Calculated properties

compound, symmetry, theory, refractive index in the long-wavelength limit, electronic contribution to the dielectric constant, refractive index at 589 nm, long-wavelength birefringence, birefringence Δn at 589 nm, reciprocal dispersive power
Yb2Be2NiSi2O10, P21/c, r²SCAN+U shifted to the HSE06 gap, 1.78, 3.18, 1.81, 0.060, 0.077, 29